With WC, we obtain for Sr₂BiI in No. 74 (remark: doubtful: it includes the strain energy of another functional's geometry) an energy relative to the R-3m ordering of 26.77 meV/atom.